Simulation summary

aminated monoclinic HfO2(001), with 3.8 bridging NH2 and 3.8 bridging OH per nm², surface N atom (bonded to H and 2 Hf, and to Hf of the adsorbate; 0.1 Å below the adsorbate-free surface's top heavy atom) beside the adsorbed product of the step N-H* + Hf(NMe2)4 → N-Hf(NMe2)3* + HNMe2, coverage 0.95 per nm² by HSE06 ΔSCF on r2SCAN+rVV10 geometries (remark: its lab check passed, but had no case like this; the surface is metastable, as it has a lower form; the product may have lower forms) => N 1s BE (vs. E_vac of the adsorbate-free surface, one-point calibration to experiment) 400.78 eV